Computed values

ZrZnInAl in No. 47 | r2SCAN+SOC | formation energy -0.41 eV per atom
Fe2Ni3Ag in No. 123 | DFT (LDA) | formation energy 0.08 eV per atom
Pd5PtCu2 in No. 139 | hybrid DFT (HSE06) | formation energy -0.10 eV per atom
BaCaSn2Te4 in No. 10 | mBEEF | formation energy -1.00 eV per atom